NaTl2Cu2F7 in No. 139; HSE06; largest sphere-integrated Cu moment magnitude: 0.83 μ_B
KCoNpCl6 in P312; HSE06; largest sphere-integrated Np moment magnitude: 3.70 μ_B; largest sphere-integrated Co moment magnitude: 2.70 μ_B